AuInSn (R-3m) by MACE-MPA-0 (machine-learned potential) → elastic constant C44 18.69 GPa, Poisson's ratio (Hill) 0.372, polycrystalline longitudinal elastic wave velocity vl 2.965 km s⁻¹, polycrystalline shear wave velocity 1.339 km s⁻¹, θD from elastic constants 152.6 K
YIrH6 (R-3m) by PET-OMat-S (machine-learned potential) → elastic constant C44 23.34 GPa, Poisson's ratio (Hill) 0.288, polycrystalline longitudinal elastic wave velocity vl 4.164 km s⁻¹, polycrystalline shear wave velocity 2.272 km s⁻¹, θD from elastic constants 370.6 K
TiRhPtAl (I-4m2) by PET-OMat-S (machine-learned potential) → elastic constant C44 75.71 GPa, Poisson's ratio (Hill) 0.338, polycrystalline longitudinal elastic wave velocity vl 5.145 km s⁻¹, polycrystalline shear wave velocity 2.546 km s⁻¹, θD from elastic constants 346.8 K
K2HgGeSe4 (I-42m) by PET-OMAD-S (machine-learned potential) → elastic constant C44 6.55 GPa, Poisson's ratio (Hill) 0.289, polycrystalline longitudinal elastic wave velocity vl 2.657 km s⁻¹, polycrystalline shear wave velocity 1.448 km s⁻¹, θD from elastic constants 160.6 K
LiTiRuP (F-43m) by DFT-PBEsol → elastic constant C44 117.7 GPa, Poisson's ratio (Hill) 0.301, polycrystalline longitudinal elastic wave velocity vl 6.785 km s⁻¹, polycrystalline shear wave velocity 3.617 km s⁻¹, θD from elastic constants 519.9 K
InAlPSb (P3m1) by DFT-PBEsol → elastic constant C44 22.64 GPa, Poisson's ratio (Hill) 0.290, empirically estimated Vickers hardness 4.340 GPa, polycrystalline longitudinal elastic wave velocity vl 4.644 km s⁻¹, polycrystalline shear wave velocity 2.526 km s⁻¹, θD from elastic constants 279.1 K
BaCuZnGa (R3m) by SevenNet-0 (machine-learned potential) → elastic constant C44 11.33 GPa, Poisson's ratio (Hill) 0.347, polycrystalline longitudinal elastic wave velocity vl 3.374 km s⁻¹, polycrystalline shear wave velocity 1.633 km s⁻¹, θD from elastic constants 189.2 K
ScZr2N3 (P-3m1) by DFT-PBEsol → elastic constant C44 184.9 GPa, free-carrier plasma energy averaged over all directions 6.737 eV, Drude ħω_p (ab-plane component) 7.210 eV, c-axis unscreened plasma energy 5.676 eV, direction-averaged ρλ 9.575 10⁻¹⁶ Ω m², basal-plane ρλ 8.403 10⁻¹⁶ Ω m²